DFT results

Ba2SrLa4O9 [R3] was studied in PBEsol+D3, where its E_form equals -3.32 eV/atom.